Calculated properties

DFT-r2SCAN gives AuPt (P4/mmm, tetragonal) (remark: doubtful: the cell and its end members may not have kept one structure) a mixing enthalpy (reference states: Pt and Au, both in space group Fm-3m) of 79.48 meV atom⁻¹.